Calculated properties

Formula & Symmetry & System & Theory & Lowest zone-center optical phonon frequency (negative if imaginary) [1/cm] \\
\hline
CoNiTe$_2$ & P-3m1 & +2% uniaxial deformation along [0001], cell otherwise fixed & PBE & 86.98 \\
ordered Ga$_{0.5}$Al$_{0.5}$Sb & R3m & +2.4% equibiaxial strain in (0001), other strain components zero & PBEsol & 45.19 \\